Simulation summary

| compound | case | functional | remark | result |
|---|---|---|---|---|
| β-Si3N4(0001) functionalized with NH2 at 6.0/nm² and NH at 6.0/nm² | band of the antisymmetric N-H stretch of weakly hydrogen-bonded NH2 bonded to Hf and Si (one mode per cell) at the reacting site before the step N-HfCl3* + N2H4 → N-HfCl2(NHNH2)* + HCl (earlier: HfCl4 binds at N-H and loses Cl as HCl), 1.5 nm² surface cell | DFT (PBEsol) | - | average length of the stretching bonds 1.025 Å |
| α-cristobalite SiO2(101) with a single-silanol density of 4.9 nm⁻² | band of the Hf-Cl stretch of Cl bonded to Hf (mixed with the torsion of OH bonded to Si; one mode per cell) at the reacting site after the step O-HfCl3* + O → O-HfOCl2* + Cl (earlier: HfCl4 binds at O-H and loses Cl as HCl), 1.6 nm² surface cell | r²SCAN+rVV10 | the product may have lower forms | average length of the stretching bonds 2.339 Å; Cartesian interatomic force constant along the bond 13.1 eV/Å² |
| OH-terminated α-Al2O3(0001) with 15.3 bridging OH nm⁻² | band of the Al-O stretch of O bonded to two Al and Ru (mixed with the Ru-O stretch of O bonded to two Al and Ru; one mode per cell) at the reacting site after the step O-H* + RuCp2 → O-Ru(C5H5)* + CpH, 1.4 nm² surface cell | r²SCAN+rVV10 | the product may have lower forms | average length of the stretching bonds 1.771 Å; Cartesian interatomic force constant along the bond 13.2 eV/Å²; share of the assigned vibration in the band 61 % |
| Si(100)-(2×1), with one H on each dimer atom | band of the antisymmetric Hf-O stretch of O bonded to C and Hf (mixed with the O-C stretch of CH3 bonded to O; one mode per cell) at the reacting site after the step Si-H* + Hf(OMe)4 → Si-Hf(OMe)3* + MeOH, 1.2 nm² cell | DFT (PBEsol) | the product may have lower forms | average length of the stretching bonds 1.902 Å |
| amorphous InGaZnO4 with a surface OH density of 6.9 nm⁻² | band of the O-H stretch of hydrogen-bonded OH bonded to two Zn (one mode per cell) at the reacting site after the step O-H* + AlMe3 → O-AlMe2* + CH4, 1.2 nm² surface cell | DFT (PBEsol) | one small patch, and a learned potential made the glass; the product may have lower forms | average length of the stretching bonds 0.995 Å |
| uncovered hexagonal La2O3(0001) | band of the La-O stretch of O bonded to Hf and two La (mixed with the Hf-Cl stretch of Cl bonded to Hf; one mode per cell) at the reacting site after the step HfCl4 → HfCl3* + Cl*, 1.2 nm² surface cell | DFT (PBEsol) | other bonds also changed, which the equation doesn't show; the product may have lower forms | average length of the stretching bonds 2.532 Å |
| O/Ru(0001) at θ = 1/4 ML, hcp hollow sites, (2×2) | band of the antisymmetric N-C stretch of CH3 bonded to N (mixed with the rock of CH3 bonded to N; the lower in wavenumber of 2 such; 2 modes per cell) at the reacting site after the step Ti(NMe2)4 → Ti(NMe2)3* + NMe2*, 1.0 nm² surface cell | DFT (PBEsol) | the product may have lower forms | average length of the stretching bonds 1.459 Å |
| bare (010) surface of β-Ga2O3 | band of the symmetric C-H stretch of CH3 bonded to N (2 modes per cell) at the reacting site after the step SiMe3(NMe2) → SiMe3* + NMe2*, 1.4 nm² surface cell | rev-vdW-DF2 | the product may have lower forms | average length of the stretching bonds 1.104 Å |
| clean Mo(110) surface | band of the Mo-C stretch of CH3 bonded to Mo and Si (mixed with the skeletal bend at Si bonded to three C and three Mo; one mode per cell) at the reacting site after the step SiHMe3 → SiMe3* + H*, 1.1 nm² surface cell | DFT (PBEsol) | the product may have lower forms | average length of the stretching bonds 2.546 Å |
| NH2/H-terminated GaN(10-10) (one NH2 on each surface Ga, one H on each surface N) | band of the symmetric Si-C stretch of CH3 bonded to Si (one mode per cell) at the reacting site after the step N-H* + SiMe3(NMe2) → N-SiMe3* + HNMe2, 1.0 nm² surface cell | rev-vdW-DF2 | the product may have lower forms | average length of the stretching bonds 1.888 Å |
| clean Rh(111) surface | band of the symmetric Rh-C stretch of CH3 bonded to two Rh (one mode per cell) at the reacting site after the step OMe* → O* + CH3* (earlier: OMe is adsorbed alone), 1.0 nm² surface cell | rev-vdW-DF2 | the product may have lower forms | average length of the stretching bonds 2.146 Å |
| bare Ir(111) | band of the symmetric C-H stretch of CH2 bonded to C and Ir (one mode per cell) at the reacting site after the step Pt(MeCp)Me3 → C9H15Pt* + H* (Pt(MeCp)Me3 dissociates at a C-H bond of the ring's methyl), 1.0 nm² cell | DFT (PBEsol) | the product may have lower forms | average length of the stretching bonds 1.100 Å |
| OH/H-terminated Ge(100)-(2×1) (one of each per dimer, all OH on the same side of the dimer row) | band of the N-C stretch of CH3 bonded to N (mixed with the N-C stretch of CH2 bonded to C and N; the higher in wavenumber of 2 such; 3 modes per cell) at the reacting site after the step O-H* + Hf(NEtMe)4 → O-Hf(NEtMe)3* + HNEtMe, 1.3 nm² surface cell | r²SCAN+rVV10 | the product may have lower forms | average length of the stretching bonds 1.453 Å; Cartesian interatomic force constant along the bond 19.8 eV/Å²; share of the assigned vibration in the band 42 % |
| HfO2(-111) (monoclinic, hydroxylated, terminal OH 2.3/nm², bridging OH 2.3/nm²) | band of the O-H stretch of hydrogen-bonded OH bonded to two Hf (3 modes per cell) at the reacting site before the step O-H* + TaCl5 → O-TaCl4* + HCl, 1.3 nm² surface cell | rev-vdW-DF2 | - | average length of the stretching bonds 1.012 Å |
| AlN(10-10), with one OH on each top Al and one H on each top N | band of the C-H stretch of CH3 bonded to N (mixed with the antisymmetric C-H stretch of CH3 bonded to N; the 2nd highest in wavenumber of 3 such; one mode per cell) at the reacting site after the step O-H* + Hf(NMe2)4 → O-Hf(NMe2)3* + HNMe2, 0.9 nm² cell | rev-vdW-DF2 | the product may have lower forms | average length of the stretching bonds 1.111 Å |